Calculated properties

Compound; Case; Method; Remark; Result
methylated amorphous SiO2 with 2.8 Si-CH3/nm² and 1.4 OH/nm² (model of SiOCH); "reaction BuCHCH2 → C6H12(CH3)* (in which the surface's Si-C bond parts, with what it took from the surface in brackets; BuCHCH2 = 1-hexene), 1.45 nm² of surface per supercell"; ωB97M-V//r²SCAN+rVV10; "r2SCAN+rVV10 missed its lab check on barriers; one patch of a glass that a learned potential made; the slab may have a lower form"; "ETS − EIS, with the adsorbed state as initial state (IS) 3.87 eV; energy of the transition state with respect to the separated reactants 3.17 eV"
hydrogen-covered silicon (001)-2×1 surface containing nonrebonded SB steps; "reaction SiCl4(g) + H* → SiCl3* + HCl(g) (exchange with a surface group; the two bonds swap partners) at a surface Si atom at a step's edge, slab model with a 4.73 nm² lateral cell"; ωB97M-V//r²SCAN+rVV10 with a CCSD(T) cluster correction; not checked against measurements; "surface reaction barrier from the adsorbed reactant, E_act 2.84 eV; ETS − E(separated reactants) 2.47 eV; backward barrier from the adsorbed products 1.94 eV; Ea,overall incl. desorption (largest energy increase from any state to a later one) 2.84 eV"